r2SCAN gives the 96 O atoms in low-density amorphous structure of InGaZnO<sub>4</sub> at 5.53 grams per cubic centimetre (defect-free, melt-quenched sample 8) (remark: not checked against measurements; a learned potential made the glass) a mean O 1s core-level binding-energy shift in the initial-state approximation for the 8 sites coordinated by 1 In and 2 Ga, referenced to the mean of all O sites of 0.36 eV, a mean initial-state O 1s BE of the 6 atoms with a first shell of 1 In, 2 Ga and 1 Zn minus that of all O atoms of 0.45 eV, a mean initial-state O 1s BE of the 11 atoms with a first shell of 1 In, 1 Ga and 1 Zn minus that of all O atoms of -0.16 eV, a mean initial-state O 1s BE of the 4 atoms with a first shell of 1 In, 1 Ga and 2 Zn minus that of all O atoms of 0.07 eV and a mean O 1s core-level binding-energy shift in the initial-state approximation for the 3 sites coordinated by 1 In and 2 Zn, referenced to the mean of all O sites of -0.63 eV.